First-principles data

At the HSE12 level, Mg9Si5 (P63/m) shows an electronic density of states near the Fermi level (within about 0.4 eV) of 0.028 states/eV per atom.